Computed values

| Compound | Symmetry | System | Theory | Remark | Surface energy [J/m^2] |
|---|---|---|---|---|---|
| AgAl3(100) surface | Pmmn, no. 59 | film 4.4 angstroms in thickness | EAM (force field) | - | 1.1 |
| AsCuSSi(11-20) surface | R3m, no. 160 | film 7.5 angstroms in thickness | DFT (LDA) | doubtful: it includes the strain energy of another functional's geometry | 0.8 |